Computed values

Ta₄GaB (P4/mcc)
functional: PBEsol
remark: without LO-TO splitting
ω_max(Γ): 587 1/cm

MgIr2Sn2 (P-3m1)
functional: PBEsol
remark: without LO-TO splitting
ω_max(Γ): 301 1/cm

CoAu₈ (I4/mmm)
functional: PBEsol
remark: not the ground state; without LO-TO splitting
ω_max(Γ): 151 1/cm

BaAg₂Bi₂ (P2₁/m)
functional: PET-OMat-S (machine-learned potential)
remark: without LO-TO splitting
ω_max(Γ): 128 1/cm

MoNi5 (P-62m)
functional: EAM (force field)
remark: without LO-TO splitting
ω_max(Γ): 293 1/cm

RbClF (I4/mmm)
functional: SevenNet-l3i5 (machine-learned potential)
remark: without LO-TO splitting
ω_max(Γ): 391 1/cm

Hf4NbS10 (C2/m)
functional: rVV10
remark: without LO-TO splitting
ω_max(Γ): 329 1/cm

CaIr2RhAl4 (R-3m)
functional: PET-OMat-S (machine-learned potential)
remark: without LO-TO splitting
ω_max(Γ): 341 1/cm

PdBiAs (P2₁3)
functional: PET-MAD-S 1.6 (machine-learned potential)
remark: without LO-TO splitting
ω_max(Γ): 193 1/cm

PtAg₂Cu₄ (R3m)
functional: PBEsol
remark: without LO-TO splitting
ω_max(Γ): 254 1/cm

CsPbTlCl₆ (P312)
functional: PET-OMAD-S (machine-learned potential)
remark: without LO-TO splitting
ω_max(Γ): 232 1/cm

BeZnSn₂As₄ (I-4)
functional: PBEsol
remark: without LO-TO splitting
ω_max(Γ): 513 1/cm